First-principles data

At the LAK on r²SCAN geometries level, an O atom (bonded to 3 Ga; 2.20 Å from the defect) at an O vacancy holding two H (charge +2; as one H on metal and a hydroxyl; the missing O was bonded to 2 Ga and 1 Zn; nearest metals Zn at 1.7 Å, Ga at 1.8 Å, Ga at 3.1 Å, Ga at 3.3 Å and Ga at 3.3 Å) in amorphous gallium zinc oxide with an atomic Ga:Zn ratio of 2:1 (remark: such values missed their lab check; a learned potential made the glass; includes a lasting rearrangement of the glass) shows an electric quadrupole coupling constant C_Q of the O-17 nucleus of 4.94 MHz. At the LAK on r²SCAN geometries level, an O atom (bonded to 1 Ga and 2 Zn; 3.27 Å from the defect) at an O vacancy (charge +2; the missing O was bonded to 3 Ga; nearest metals Ga at 1.8 Å, Ga at 1.8 Å, Ga at 2.3 Å, Zn at 3.3 Å and Zn at 3.4 Å) in amorphous gallium zinc oxide with an atomic Ga:Zn ratio of 1:1 (remark: such values missed their lab check; a learned potential made the glass; includes a lasting rearrangement of the glass) shows an electric quadrupole coupling constant C_Q of the O-17 nucleus of 4.12 MHz. According to LAK on r²SCAN geometries, an O atom (bonded to 4 In; to 3 In without the defect; 2.71 Å from the defect) at an O vacancy holding two H (charge 0; as two H on metals; the missing O was bonded to 3 In; nearest metals In at 2.0 Å, In at 2.1 Å, In at 2.2 Å, In at 3.3 Å and Zn at 3.3 Å) in amorphous indium zinc oxide with an atomic In:Zn ratio of 5:1 (remark: such values missed their lab check; a learned potential made the glass) has an electric quadrupole coupling constant C_Q of the O-17 nucleus of -1.42 MHz. According to r2SCAN, an O atom (bonded to 4 Zn at 1.93 to 2.02 Å) in amorphous indium zinc oxide with an atomic In:Zn ratio of 1:2 (undefected host, quenched structure no. 3) (remark: such values missed their lab check; a learned potential made the glass) has an electric quadrupole coupling constant C_Q of the O-17 nucleus of 1.91 MHz and an EFG tensor asymmetry of 0.64. At the HSE06 on r²SCAN geometries level, an O atom (bonded to 3 Ga; 3.72 Å from the defect) at an O vacancy holding two H (charge +2; as one H on metal and a hydroxyl; the missing O was bonded to 1 In and 2 Ga; nearest metals Ga at 1.8 Å, In at 2.2 Å, Ga at 2.5 Å, Ga at 3.4 Å and Ga at 3.8 Å) in amorphous phase of In-Ga-Zn-O with 2:3:1 cation stoichiometry (remark: such values missed their lab check; a learned potential made the glass) shows an electric quadrupole coupling constant C_Q of the O-17 nucleus of 6.47 MHz. According to r2SCAN, an O atom (bonded to 2 In and 2 Zn at 2.02 to 2.23 Å) in amorphous In-Ga-Zn oxide (In:Ga:Zn = 1:1:4) (defect-free, quenched sample 6) (remark: such values missed their lab check; a learned potential made the glass) has an electric quadrupole coupling constant C_Q of the O-17 nucleus of -3.27 MHz and an EFG tensor asymmetry of 0.56. At the LAK on r²SCAN geometries level, an O atom (neighbours Ga at 1.84 Å (which has 4 O), In at 2.12 Å (6 O), In at 2.15 Å (5 O); 3.04 Å from the defect) at interstitial H (charge -1; as H on metal; nearest metals In at 1.7 Å, In at 2.7 Å, In at 2.9 Å, In at 3.3 Å and In at 3.4 Å) in amorphous In-Ga oxide (In:Ga = 2:1) (remark: such values missed their lab check; a learned potential made the glass; usually not the lowest form at this charge; includes a lasting rearrangement of the glass) shows an electric quadrupole coupling constant C_Q of the O-17 nucleus of 4.51 MHz and an EFG tensor asymmetry of 0.52. According to r2SCAN, an O atom (bonded to 2 In and 2 Ga; to 2 In and 1 Ga without the defect; 3.12 Å from the defect) at interstitial H (charge -1; as a hydroxyl; nearest metals Ga at 2.3 Å, Ga at 2.6 Å, In at 2.7 Å, Ga at 2.8 Å and Ga at 3.1 Å) in amorphous indium gallium oxide with an atomic In:Ga ratio of 1:5 (remark: such values missed their lab check; a learned potential made the glass; metals trap two of the electrons, and in HSE06 such forms are almost never as stable as charge +1; the sign means little, as η is near 1) has an electric quadrupole coupling constant C_Q of the O-17 nucleus of 1.82 MHz and an EFG tensor asymmetry of 0.99. According to r2SCAN, an O atom (bonded to 1 In and 2 Ga; 2.71 Å from the defect) at an O vacancy with one H 2.3 Å away (charge -1; as H on metal; the missing O was bonded to 2 In and 2 Ga; the metals nearest to the vacant site are In at 1.8 Å, Ga at 2.2 Å, In at 2.4 Å, Ga at 2.4 Å and In at 2.8 Å) in amorphous phase of In-Ga-Zn-O with 3:2:1 cation stoichiometry (remark: such values missed their lab check; a learned potential made the glass; metals trap two of the electrons, and in HSE06 such forms are almost never as stable as charge +1) has an electric quadrupole coupling constant C_Q of the O-17 nucleus of 5.30 MHz and an EFG tensor asymmetry of 0.88. According to HSE06 on r²SCAN geometries, an O atom (bonded to 2 In and 2 Zn at 1.91 to 2.18 Å) in amorphous indium zinc oxide with an atomic In:Zn ratio of 2:1 (undefected host, quenched structure no. 4) (remark: such values missed their lab check; a learned potential made the glass) has an electric quadrupole coupling constant C_Q of the O-17 nucleus of 1.92 MHz. According to r2SCAN, an O atom (bonded to 1 Ga and 2 Zn at 1.82 to 1.94 Å) in amorphous Ga-Zn oxide (Ga:Zn = 5:1) (defect-free, quenched sample 7) (remark: such values missed their lab check; a learned potential made the glass) has an electric quadrupole coupling constant C_Q of the O-17 nucleus of 4.74 MHz and an EFG tensor asymmetry of 0.62. According to LAK on r²SCAN geometries, an O atom (bonded to 1 In and 3 Zn; 2.99 Å from the defect) at an O vacancy holding one H (charge -1; as H on metal; the missing O was bonded to 1 In and 3 Zn; nearest metals Zn at 1.7 Å, Zn at 1.9 Å, In at 2.1 Å, Zn at 2.6 Å and Zn at 2.9 Å) in amorphous indium zinc oxide with an atomic In:Zn ratio of 1:5 (remark: such values missed their lab check; a learned potential made the glass; it may ionize in a larger cell; metals trap two of the electrons, and in HSE06 such forms are almost never as stable as charge +1) has an electric quadrupole coupling constant C_Q of the O-17 nucleus of 2.49 MHz. According to LAK on r²SCAN geometries, an O atom (bonded to 1 Ga and 3 Zn; 2.11 Å from the defect) at interstitial H (charge -1; as a hydroxyl; nearest metals Zn at 2.3 Å, Zn at 2.3 Å, Zn at 2.4 Å, Zn at 2.4 Å and Zn at 2.5 Å) in amorphous Ga-Zn oxide (Ga:Zn = 1:5) (remark: such values missed their lab check; a learned potential made the glass; it may ionize in a larger cell; metals trap two of the electrons, and in HSE06 such forms are almost never as stable as charge +1; includes a lasting rearrangement of the glass; the sign means little, as η is near 1) has an electric quadrupole coupling constant C_Q of the O-17 nucleus of -2.58 MHz. At the LAK on r²SCAN geometries level, an O atom (bonded to 1 Ga and 2 Zn; 2.85 Å from the defect) at an O vacancy (charge 0; the missing O was bonded to 1 In, 1 Ga and 1 Zn; nearest metals Ga at 1.7 Å, Zn at 1.7 Å, In at 2.2 Å, In at 3.0 Å and Zn at 3.3 Å) in amorphous phase of In-Ga-Zn-O with 2:1:3 cation stoichiometry (remark: such values missed their lab check; a learned potential made the glass) shows an electric quadrupole coupling constant C_Q of the O-17 nucleus of -3.67 MHz. At the LAK on r²SCAN geometries level, an O atom (bonded to 1 In, 1 Ga and 1 Zn; 3.83 Å from the defect) at interstitial H (charge +1; as a hydroxyl; nearest metals In at 2.5 Å, In at 2.6 Å, Ga at 2.9 Å, In at 3.2 Å and In at 3.5 Å) in low-density amorphous InGaZnO4 (5.53 g/cm³) (remark: such values missed their lab check; a learned potential made the glass) shows an electric quadrupole coupling constant C_Q of the O-17 nucleus of 5.12 MHz. At the LAK on r²SCAN geometries level, an O atom (neighbours Ga at 1.89 Å (which has 3 O), Ga at 1.89 Å (5 O), Zn at 1.96 Å (4 O); 3.18 Å from the defect) at an O vacancy (charge 0; the missing O was bonded to 2 Ga and 1 Zn; nearest metals Zn at 1.5 Å, Ga at 1.9 Å, Ga at 2.4 Å, Ga at 2.9 Å and Zn at 3.2 Å) in amorphous gallium zinc oxide with an atomic Ga:Zn ratio of 1:2 (remark: such values missed their lab check; a learned potential made the glass; includes a lasting rearrangement of the glass) shows an electric quadrupole coupling constant C_Q of the O-17 nucleus of 3.43 MHz and an EFG tensor asymmetry of 0.62. At the HSE06 on r²SCAN geometries level, an O atom (bonded to 2 In, 1 Ga and 1 Zn; 3.93 Å from the defect) at interstitial H (charge +1; as a hydroxyl; nearest metals In at 2.5 Å, Zn at 2.5 Å, In at 2.6 Å, In at 2.8 Å and In at 3.0 Å) in amorphous In-Ga-Zn oxide (In:Ga:Zn = 4:1:1) (remark: such values missed their lab check; a learned potential made the glass) shows an electric quadrupole coupling constant C_Q of the O-17 nucleus of 2.46 MHz. According to HSE06 on r²SCAN geometries, an O atom (bonded to 1 In and 2 Ga; to 1 In and 3 Ga without the defect; 2.80 Å from the defect) at an O vacancy with one H 3.6 Å away (charge -1; as H on metal; the missing O was bonded to 1 In and 2 Ga; the metals nearest to the vacant site are In at 1.5 Å, Ga at 1.7 Å, In at 2.5 Å, Ga at 3.0 Å and Ga at 3.3 Å) in amorphous In-Ga oxide (In:Ga = 1:2) (remark: such values missed their lab check; a learned potential made the glass; metals trap two of the electrons, and in HSE06 such forms are almost never as stable as charge +1) has an electric quadrupole coupling constant C_Q of the O-17 nucleus of 4.12 MHz. At the r2SCAN level, an O atom (bonded to 2 Ga and 1 Zn; 3.61 Å from the defect) at interstitial H (charge +1; as a hydroxyl; nearest metals Zn at 2.5 Å, Ga at 2.7 Å, In at 2.8 Å, Zn at 3.0 Å and Zn at 3.1 Å) in amorphous phase of In-Ga-Zn-O with 1:3:6 cation stoichiometry (remark: such values missed their lab check; a learned potential made the glass) shows an electric quadrupole coupling constant C_Q of the O-17 nucleus of 5.90 MHz and an EFG tensor asymmetry of 0.38. According to r2SCAN, an O atom (bonded to 3 In and 1 Ga; 3.74 Å from the defect) at an O vacancy holding two H (charge +2; as one H on metal and a hydroxyl; the missing O was bonded to 3 In and 1 Ga; nearest metals Ga at 2.0 Å, In at 2.1 Å, In at 2.2 Å, In at 2.4 Å and In at 3.6 Å) in amorphous indium gallium oxide with an atomic In:Ga ratio of 3:1 (remark: such values missed their lab check; a learned potential made the glass) has an electric quadrupole coupling constant C_Q of the O-17 nucleus of 2.14 MHz and an EFG tensor asymmetry of 0.48. At the r2SCAN level, an O atom (bonded to 2 Ga and 1 Zn; 3.48 Å from the defect) at interstitial H (charge -1; as a hydroxyl; nearest metals Ga at 2.3 Å, Zn at 2.4 Å, In at 3.0 Å, Ga at 3.1 Å and In at 3.1 Å) in amorphous In-Ga-Zn oxide (In:Ga:Zn = 1:1:2) (remark: such values missed their lab check; a learned potential made the glass; it may ionize in a larger cell; metals trap two of the electrons, and in HSE06 such forms are almost never as stable as charge +1) shows an electric quadrupole coupling constant C_Q of the O-17 nucleus of 4.63 MHz and an EFG tensor asymmetry of 0.43. According to LAK on r²SCAN geometries, an O atom (bonded to 2 In and 2 Zn; 3.50 Å from the defect) at an O vacancy (charge 0; the missing O was bonded to 3 In and 1 Zn; nearest metals In at 1.8 Å, In at 2.0 Å, Zn at 2.5 Å, In at 2.7 Å and In at 3.5 Å) in amorphous In-Zn oxide (In:Zn = 1:3) (remark: such values missed their lab check; a learned potential made the glass; it may ionize in a larger cell) has an electric quadrupole coupling constant C_Q of the O-17 nucleus of -1.52 MHz. According to HSE06 on r²SCAN geometries, an O atom (bonded to 1 In, 1 Ga and 1 Zn; 3.11 Å from the defect) at an O vacancy (charge 0; the missing O was bonded to 2 In and 1 Ga; nearest metals Zn at 1.5 Å, Ga at 1.8 Å, In at 2.2 Å, In at 2.4 Å and In at 3.7 Å) in amorphous phase of In-Ga-Zn-O with 1:2:1 cation stoichiometry (remark: such values missed their lab check; a learned potential made the glass) has an electric quadrupole coupling constant C_Q of the O-17 nucleus of 5.64 MHz. At the r2SCAN level, an O atom (bonded to 4 In; 2.69 Å from the defect) at an O vacancy holding one H (charge +1; as H on metal; the missing O was bonded to 4 In; nearest metals In at 2.0 Å, In at 2.1 Å, In at 2.2 Å, In at 2.9 Å and In at 3.5 Å) in amorphous In2O3 (a-In2O3) (remark: such values missed their lab check; a learned potential made the glass) shows an electric quadrupole coupling constant C_Q of the O-17 nucleus of 3.06 MHz and an EFG tensor asymmetry of 0.47. At the r2SCAN level, an O atom (neighbours Zn at 1.84 Å (which has 4 O), In at 2.01 Å (5 O), In at 2.06 Å (5 O); 2.86 Å from the defect) at an O vacancy holding one H (charge +1; as H on metal; the missing O was bonded to 2 In, 1 Ga and 1 Zn; nearest metals Ga at 1.8 Å, Zn at 2.3 Å, In at 2.6 Å, In at 2.9 Å and In at 3.1 Å) in amorphous phase of In-Ga-Zn-O with 3:1:1 cation stoichiometry (remark: such values missed their lab check; a learned potential made the glass) shows an electric quadrupole coupling constant C_Q of the O-17 nucleus of 4.02 MHz and an EFG tensor asymmetry of 0.43. At the LAK on r²SCAN geometries level, an O atom (bonded to 1 In and 2 Ga; 2.99 Å from the defect) at interstitial H (charge -1; as a hydroxyl; nearest metals Ga at 2.5 Å, Zn at 2.7 Å, In at 2.7 Å, Ga at 3.0 Å and In at 3.0 Å) in amorphous phase of In-Ga-Zn-O with 1:4:1 cation stoichiometry (remark: such values missed their lab check; a learned potential made the glass; it may ionize in a larger cell; metals trap two of the electrons, and in HSE06 such forms are almost never as stable as charge +1; includes a lasting rearrangement of the glass) shows an electric quadrupole coupling constant C_Q of the O-17 nucleus of 4.06 MHz. According to LAK on r²SCAN geometries, an O atom (bonded to 2 In and 1 Zn; 3.05 Å from the defect) at an O vacancy holding two H (charge +2; as one H on metal and a hydroxyl; the missing O was bonded to 3 In and 1 Ga; nearest metals Ga at 1.8 Å, In at 2.2 Å, In at 2.5 Å, In at 2.8 Å and In at 3.6 Å) in amorphous phase of In-Ga-Zn-O with 10:1:1 cation stoichiometry (remark: such values missed their lab check; a learned potential made the glass; includes a lasting rearrangement of the glass) has an electric quadrupole coupling constant C_Q of the O-17 nucleus of 3.22 MHz. At the HSE06 on r²SCAN geometries level, an O atom (bonded to 2 In and 1 Ga at 1.82 to 2.10 Å) in amorphous indium gallium oxide with an atomic In:Ga ratio of 1:1 (undefected host, quenched structure no. 8) (remark: such values missed their lab check; a learned potential made the glass) shows an electric quadrupole coupling constant C_Q of the O-17 nucleus of 4.90 MHz.